Computed values

Formula, Symmetry, Case, Theory, Remark, Result
Mn31SbO32, "Cm, No. 8", -, r2SCAN+U, -, density 5.41 g/cm³; energy above competing phases 62 meV/atom; states at Fermi level 0.05 per eV per atom
Hg2InBi5, "Cm, No. 8", -, r2SCAN+rVV10, -, elongation of the equilibrium shape 1.02; flatness of the equilibrium shape 1.02; share of the equilibrium shape on its main form of face 24 %; mean surface energy of the equilibrium shape 0.43 J/m²; formation energy of a 5 nm particle 0.197 eV per atom; sphericity of the equilibrium shape 0.96
Fe2P-type Pt2Ge, -, compare: structure, DFT (PBEsol), -, band gap in PBEsol 0.00 eV
Fe2Co9Ru, "P-3m1, No. 164", (10-10) surface plane, r2SCAN meta-GGA, perhaps lowered by a distortion, surface energy 2.6 J/m2
Rb3Rh3Sn4O14, "P1, No. 1", (100) surface plane, r2SCAN meta-GGA, -, surface energy 0.4 J/m2
RbHf4Ta2N9, "C2/m, No. 12", -, r2SCAN meta-GGA, -, volume 16 Å³/atom
IrBe4Al, "F-43m, No. 216", -, "derived from r2SCAN, and from the RPA on the lowest face (on RPBE's orbitals, with r2SCAN's relaxation)", -, Griffith toughness by the RPA 1.39 MPa √m
Y2(CN2)3 (yttrium carbodiimide), "C2/m, No. 12", (010) surface plane, r2SCAN meta-GGA, -, surface energy 0.6 J/m2
Bi12MoSb11Te36, P1, -, r2SCAN+rVV10, -, largest atomic moment 2.09 μB; lead of parallel spins over the best other order -3 meV per magnetic atom
Ba2BiInSe5, Pnma, (010) surface, r2SCAN+rVV10, -, surface energy 0.4 J/m2
MnUO4 (manganese uranate), "Cmmm, No. 65", -, r2SCAN meta-GGA, -, mean surface energy of the equilibrium shape 0.76 J/m²; share of the equilibrium shape on its main form of face 41 %; flatness of the equilibrium shape 1.45; elongation of the equilibrium shape 1.06; sphericity of the equilibrium shape 0.87; formation energy of a 5 nm particle -2.804 eV per atom
Mn4ScN5, "I4/m, No. 87", -, r2SCAN meta-GGA, -, net magnetic moment 0.0 μB/atom